r²SCAN+rVV10 predicts that the band of the antisymmetric C-H stretch of CH3 bonded to O (the lower in wavenumber of 2 such; one mode per cell) at the reacting site after the step O-H* + O-Hf(OMe)3* → (O)2Hf(OMe)2* + MeOH (earlier: Hf(OMe)4 monomer binds at O-H and loses OMe as MeOH) on a-SiO2 with 4.1 surface OH sites per nm² (lateral cell size 1.5 nm²) (remark: not checked against measurements; one small patch, and a learned potential made the glass; the product may have lower forms) has an IIR per cell (E ⊥ surface) of 24 km/mol. rev-vdW-DF2 predicts that the band of the antisymmetric Si-H stretch of SiH2 bonded to two O (one mode per cell) at the reacting site after the step O-SiH3* + H2O → O-SiH2(OH)* + H2 (earlier: SiH3(NiPr2) binds at O-H and loses NiPr2 as HNiPr2) on a-InGaZnO4 with 6.9 surface OH sites per nm² (lateral cell size 1.2 nm²) (remark: not checked against measurements; one small patch, and a learned potential made the glass; the product may have lower forms) has an IIR per cell (E ⊥ surface) of 57 km/mol. r²SCAN+rVV10 predicts that the band of the rock of CH2 bonded to C and Zn (mixed with the rock of CH3 bonded to C; one mode per cell) at the reacting site after the step ZnEt2 → ZnEt* + Et* on Ru(0001) + 1/4 ML O (hcp hollows, 2×2) (lateral cell size 1.0 nm²) (remark: not checked against measurements; the product may have lower forms) has an IIR per cell (E ⊥ surface) of 0.0 km/mol. PBEsol predicts that the band of the bend of CH bonded to two C and Rh (mixed with the C-C stretch of CH bonded to two C and Rh; the 4th highest in wavenumber of 6 such; 2 modes per cell) at the reacting site before the step C5H5* + H* → CpH (earlier: CpH dissociates at a bond to H) on Rh(111) with no preadsorbed species (lateral cell size 1.0 nm²) (remark: not checked against measurements) has an IIR per cell (E ⊥ surface) of 0.1 km/mol.